DFT results

- pristine molybdenum (110) substrate, C atom (bonded to 3 H and C; C-C 1.51 Å) of intact adsorbed acetone, coverage 0.89 per nm²: r²SCAN+rVV10 length of the shortest carbon–hydrogen bond 1.09 Å, length of the longest carbon–hydrogen bond 1.10 Å, height above the topmost non-hydrogen atom of the adsorbate-free surface 3.2 Å
- amorphous Al2O3 bearing 7.2 OH groups per square nanometer, C atom (bonded to 2 H and 2 C; one of 2 alike) of intact adsorbed BuOH, coverage 0.90 per nm²: r²SCAN+rVV10 (remark: one small patch, and a learned potential made the glass; the surface is metastable, as it has a lower form) length of the shortest carbon–hydrogen bond 1.09 Å, length of the longest carbon–hydrogen bond 1.10 Å, minimum C–C bond length 1.52 Å, d_max(C–C) 1.53 Å, height above the topmost non-hydrogen atom of the adsorbate-free surface 0.9 Å
- bare Rh(111), C atom (bonded to 3 H and B, and to Rh of the surface; one of 3 alike) of intact adsorbed BMe3, coverage 1.01 per nm²: r²SCAN+rVV10 length of the shortest carbon–hydrogen bond 1.09 Å, length of the longest carbon–hydrogen bond 1.16 Å, interatomic distance between bonded C and B atoms 1.61 Å, bond length between adsorbate C and surface Rh 2.36 Å, height above the topmost non-hydrogen atom of the adsorbate-free surface 2.4 Å
- (101) surface of α-cristobalite SiO2 with a single-silanol density of 4.9 nm⁻², C atom (in C7H19HfN2O; bonded to 3 H and O) of the adsorbed product of the step O-Hf(NEtMe)3* + MeOH → O-Hf(NEtMe)2(OMe)* + HNEtMe (earlier: Hf(NEtMe)4 binds at O-H and loses NEtMe as HNEtMe), coverage 0.61 per nm²: r²SCAN+rVV10 (remark: the product may have lower forms) length of the shortest carbon–hydrogen bond 1.09 Å, length of the longest carbon–hydrogen bond 1.10 Å, interatomic distance between bonded C and O atoms 1.41 Å, height above the topmost non-hydrogen atom of the adsorbate-free surface 1.4 Å
- pristine tungsten (110) substrate, C atom (in C2H4O; bonded to 3 H and C, and to W of the surface) of reacted acetic acid (split into C2H4O (on W) and O (on W)), coverage 0.88 per nm²: r²SCAN+rVV10 (remark: other products may be lower) length of the shortest carbon–hydrogen bond 1.09 Å, length of the longest carbon–hydrogen bond 1.16 Å, bonded C–C distance 1.50 Å, bond length between adsorbate C and surface W 2.51 Å, height above the topmost non-hydrogen atom of the adsorbate-free surface 2.5 Å
- Ru(0001)-(2×2) with 0.25 ML of O in hcp sites, C atom (in CH3; bonded to 3 H, and to Ru of the surface; one of 2 alike) of reacted InMe3 (split into CH3In (on Ru) and 2 × CH3 (on Ru)), coverage 0.99 per nm²: r²SCAN+rVV10 (remark: other products may be lower) length of the shortest carbon–hydrogen bond 1.09 Å, length of the longest carbon–hydrogen bond 1.10 Å, bond length between adsorbate C and surface Ru 2.14 Å, height above the topmost non-hydrogen atom of the adsorbate-free surface 1.0 Å
- pristine iridium (111) substrate, C atom (in C6H18HfN3; bonded to 3 H and N; C-N 1.45 Å) of the adsorbed product of the step Hf(NMe2)4 → Hf(NMe2)3* + NMe2*, coverage 0.98 per nm²: r²SCAN+rVV10 (remark: the product may have lower forms) length of the shortest carbon–hydrogen bond 1.09 Å, length of the longest carbon–hydrogen bond 1.10 Å, height above the topmost non-hydrogen atom of the adsorbate-free surface 4.0 Å
- clean Si(100)-p(2×2) with buckled dimers, C atom (bonded to 3 H and C; C-C 1.51 Å) of intact adsorbed GaEt3, coverage 0.85 per nm²: r²SCAN+rVV10 (remark: at best metastable, as a reacted form is lower) length of the shortest carbon–hydrogen bond 1.09 Å, length of the longest carbon–hydrogen bond 1.13 Å, height above the topmost non-hydrogen atom of the adsorbate-free surface 2.3 Å
- bare a-InGaZnO4 surface, C atom (bonded to 3 H and N; one of 6 alike) of intact adsorbed In(NMe2)3, coverage 0.86 per nm²: r²SCAN+rVV10 (remark: one small patch, and a learned potential made the glass) length of the shortest carbon–hydrogen bond 1.09 Å, length of the longest carbon–hydrogen bond 1.10 Å, interatomic distance between bonded C and N atoms 1.47 Å, height above the topmost non-hydrogen atom of the adsorbate-free surface 0.9 Å
- gaseous bis(1-dimethylamino-2-methyl-2-propoxo)germanium (Ge(dmamp)2), C atom (bonded to 3 H and N; the higher in binding energy of 2 such; one of 2 alike), isolated molecule: r²SCAN+rVV10 length of the shortest carbon–hydrogen bond 1.09 Å, length of the longest carbon–hydrogen bond 1.10 Å, interatomic distance between bonded C and N atoms 1.46 Å
- clean RuAl(110) surface, C atom (bonded to 3 H and N; one of 6 alike) of intact adsorbed SiH(NMe2)3, coverage 1.00 per nm²: r²SCAN+rVV10 (remark: at best metastable, as a reacted form is lower) length of the shortest carbon–hydrogen bond 1.09 Å, length of the longest carbon–hydrogen bond 1.10 Å, interatomic distance between bonded C and N atoms 1.48 Å, height above the topmost non-hydrogen atom of the adsorbate-free surface 3.1 Å
- bare Ge(100), with buckled dimers (p(2×2)), C atom (in C2H6N; bonded to 3 H and N; one of 2 alike) of the adsorbed product of the step SiMe3(NMe2) → SiMe3* + NMe2*, coverage 0.78 per nm²: r²SCAN+rVV10 (remark: the product may have lower forms) length of the shortest carbon–hydrogen bond 1.09 Å, length of the longest carbon–hydrogen bond 1.10 Å, interatomic distance between bonded C and N atoms 1.45 Å, height above the topmost non-hydrogen atom of the adsorbate-free surface 1.5 Å
- hydroxylated m-HfO2(-111) with terminal and bridging OH coverages of 2.3 and 2.3 nm⁻², C atom (in C2H7OSi; bonded to 3 H and Si; one of 2 alike) of the adsorbed product of the step O-SiMe2(NMe2)* + H2O → O-SiMe2(OH)* + HNMe2 (earlier: SiMe2(NMe2)2 binds at O-H and loses NMe2 as HNMe2), coverage 0.76 per nm²: r²SCAN+rVV10 (remark: the product may have lower forms) length of the shortest carbon–hydrogen bond 1.09 Å, length of the longest carbon–hydrogen bond 1.10 Å, interatomic distance between bonded C and Si atoms 1.86 Å, height above the topmost non-hydrogen atom of the adsorbate-free surface 1.4 Å